| formula | symmetry | system | functional | remark | vertical optical ionization energy, electron to the conduction band, initial charge state 0 [eV] |
|---|---|---|---|---|---|
| monoclinic HfO₂ | P2₁/c, No. 14 | Agᵢ center, μ_tot(q = +1) = 0 μB, μ_tot(q = 0) = 1 μB | hybrid DFT (HSE06) | one charge is never the lowest (negative U); such energies were too low in their lab check | 1.82 |